Calculated properties

| crystal | symmetry | system | functional | remark | result |
|---|---|---|---|---|---|
| cubic InP | F-43m | Au-for-In substitution, most stable configuration of each charge state | DD-r2SCAN | - | isotropic principal value of the elastic dipole (positive if it expands the crystal) (charge -2, Fermi level at the valence band top) -2.9 eV |
| HfO2 in the antipolar Pbca structure with a cation-site Sn doping level of 6.25% | - | film constrained in plane to the (001) net of the polar phase, biaxially strained by 0%, own lowest-energy orientation, alloy modeled by one Hf30Sn2O64 SQS | DFT-r2SCAN | not checked against measurements | shortest edge of the pseudocubic cell 5.006 Å; middle edge of the pseudocubic cell 5.027 Å; longest edge of the pseudocubic cell 5.255 Å |
| gas-phase dissociative ionization e⁻ + GaMe3(NCMe) → GaMe2(NCMe) + CH3⁺ + 2 e⁻ | - | NCMe: acetonitrile | CCSD(T)//ωB97X-D3(BJ) | not checked against measurements | thermochemical threshold energy at 0 K 13.15 eV |
| surface reaction CCHCH2O(ads) + O(ads) → CCHCHO(ads) + OH(ads) on Pt(111) | - | - | rev-vdW-DF2 | this method missed its lab check | activation barrier from the separately adsorbed reactants 1.15 eV |
| reconstruction of clean monoclinic HfO2(001) in which 2 F were then put in place of O at 11.4 per nm² | - | recoil ejection of HfF4 from the surface, collective outward surface-normal recoil of 19.1 eV on HfF4 with its co-shared ligands, 2 Hf-O, 1 Hf-F and 4 F-Hf substrate bonds, Hf 1.22 Å below the highest atom, 1.06 nm² cell, 0 K, one trajectory | r2SCAN molecular dynamics | may be off, as the trajectory didn't conserve energy well | gain in potential energy (at 363.11 fs) 13.84 eV; gain in potential energy (at 410.8 fs) 13.24 eV; gain in potential energy (at 456.25 fs) 14.74 eV |
| HfO2/SiO2 (both amorphous) between (001)-oriented TiN electrodes with O added at an areal density of 1.7 nm⁻² | - | N vacancy (in the electrode's outer plane against the amorphous HfO2; nearest its centre are Ti at 2.1 Å, Ti at 2.2 Å and Ti at 2.2 Å) in a stack | PBEsol on r2SCAN geometries | atoms' shifts narrowly missed their lab check; one small model of the interface; the stack has a lower, rebuilt form | initial-state N 1s binding-energy shift caused by the defect (one atom 2.9 Å from the defect's centre, the higher in value of 2 sorts there) 0.06 eV; initial-state O 1s binding-energy shift caused by the defect (mean over 2 atoms 3.0 Å from the defect's centre) 0.12 eV; initial-state N 1s binding-energy shift caused by the defect (mean over 2 atoms 3.0 Å from the defect's centre, the lower in value of 2 sorts there) -0.01 eV; initial-state N 1s binding-energy shift caused by the defect (mean over 2 atoms 3.0 Å from the defect's centre, the higher in value of 2 sorts there) 0.08 eV; initial-state O 1s binding-energy shift caused by the defect (one atom 3.1 Å from the defect's centre) 0.11 eV |
| Ru | P63/mmc | ordered alloy formed by replacing 1 out of every 16 Ru atoms with W, cell formula Ru15W, SG P-6m2, charge 0, tensile axis [0001], other σ_ij = 0 | DFT-r2SCAN | - | true tensile stress (at 1% tensile strain) 5.78 GPa; true tensile stress (at 2.5% tensile strain) 13.9 GPa; true tensile stress (at 5% tensile strain) 25.8 GPa; true tensile stress (at 7.5% tensile strain) 35.8 GPa; true tensile stress (at 10% tensile strain) 43.7 GPa; true tensile stress (at 11.2% tensile strain) 46.3 GPa |
| the first transition state in the aqueous cleavage of the Zr-N bond of ZrF3-NH2 (a cluster model of the oxidised surface of a nitride of Zr) by HCl | - | 3 further explicit waters, etchant at 1 mol/L, its parts already together, a path on which the metal first binds the new group; at this point: Zr-Cl forms | B3LYP-D4/C-PCM | - | Zr-N distance (bond to the leaving group) 2.350 Å; magnitude of the imaginary frequency 65 cm-1; Zr-Cl distance (forming bond) 3.146 Å; angle between the forming bond and the bond to the leaving group 142 degrees |
| transition state for diffusion of S into the Si-terminated hexagonal MoSi2(10-11) surface | - | sulfur coverage 1.4 nm⁻², connecting the most favorable sites on the surface and at most 2.15 Å beneath it | rev-vdW-DF2 | the saddle leads to a state with a displaced host atom | largest displacement of a host atom 1.69 Å; strain energy of the host lattice 3.79 eV |
| TiSi2 | Fddd | P in an interstitial position, kick-out configuration with P on the Si site, in equilibrium with 1 bar P2, provided no compound precipitates | r2SCAN+rVV10 on rescaled r2SCAN geometries | not checked against measurements; the lowest interstitial has a host atom off its site, which may take a high barrier to reach; in the undisturbed crystal it would dissolve less, bind to vacancies more strongly and perhaps move faster | log10 of the solubility in P atoms per host atom (100 °C) -16.4; log10 of the solubility in P atoms per host atom (400 °C) -10.8; log10 of the solubility in P atoms per host atom (800 °C) -8.2 |
| reaction Rh(acac)(cod)* → Rh(cyclo[CCH2CH2CHCHCH2CH2CH])(acac)* + H* on Rh(211) precovered with 1.1 acac per nm² | - | 1.78 nm² cell, acac: acetylacetonate, cod: 1,5-cyclooctadiene | RPBE//rev-vdW-DF2 | the reactant is unbound in this method, so this means little | activation barrier from the adsorbed reactant 0.32 eV |
| amorphous oxide of In and Zn in the atomic ratio 2:1 | - | O atom (bonded to 3 In and 1 Zn; 3.83 Å from the defect) at an O vacancy holding one H (charge -1; as H on metal; the missing O was bonded to 3 In and 1 Zn; nearest metals In at 1.9 Å, In at 2.1 Å, In at 2.6 Å, Zn at 2.7 Å and In at 2.9 Å) | DFT-r2SCAN | not checked against measurements; a learned potential made the glass; it may ionize in a larger cell; metals trap two of the electrons, and in HSE06 such forms are almost never as stable as charge +1; without the cell's charged background, about 0.2 eV higher per unit of positive charge; with the core hole its sign may differ | initial-state O 1s binding-energy shift (relative to its element's mean in the defect-free film) 0.13 eV; initial-state O 1s binding-energy shift (relative to the same atom without the defect) 0.16 eV |